Interstitial O paired with F sitting off-centre in the Ru vacancy in RuAl (Pm3̄m, no. 221) (CsCl type structure, 108-site supercell, 2.90 Å apart, sharing no host neighbours, F beside 2 Al, O beside 2 Al) was studied in r²SCAN, where its minimum O-Al distance equals 1.78 angstrom.
The Si_Cu-O_i pair in copper dialuminide (I4/mcm) (θ-type cell of 96 sites, r = 5.62 Å, zero common host neighbours, 4 Al around O) was studied in r²SCAN, where its minimum O-Al distance equals 1.92 angstrom.
Within r²SCAN, the carbon-oxygen complex with each atom occupying its own nickel vacancy in an off-centre position in nickel monoaluminide (Pm3̄m) (CsCl-type, 108 sites, relaxed pair distance 2.79 Å, unrelaxed site spacing 4.05 Å, sharing 2 host nearest neighbours, C neighbours 1 Ni + 4 Al, O neighbours 4 Al + 1 Ni) is found to have a minimum O-Al distance of 1.96 angstrom and an off-center displacement of O of 1.20 angstrom.